amorphous InGaZnO4 of low density (5.53 g/cm³), O atom (bonded to 1 In, 1 Ga and 1 Zn; 3.65 Å from the defect) at interstitial H (charge -1; as H on metal; nearest metals Zn at 1.8 Å, In at 1.9 Å, Ga at 2.6 Å, Zn at 2.7 Å and Ga at 3.4 Å)
functional: HSE06 on r2SCAN geometries
remark: such values missed their lab check; a learned potential made the glass; usually not the lowest form at this charge
¹⁷O quadrupole coupling constant (C_Q): 4.58 MHz